DFT results

r2SCAN predicts that intermetallic Zr2CrMn2Fe in C2/m (remark: doubtful) has a DOS near E_F (about ±0.4 eV) of 0.763 states/eV per atom, a spin polarisation near the Fermi level of 12.83 %, a largest normal-mode wavenumber at the simulation cell's Brillouin-zone center of 325.0 cm-1, a max. atomic spin moment m_s of 3.062 μ_B and a ΔH_mix relative to Zr2CrMn3 (R-3m) and Zr2CrFe3 (R-3m) of -7.436 meV atom⁻¹.
LDA gives copper silicide (Cu3Si) in Cmmm a volume of 11.3 Å³/atom.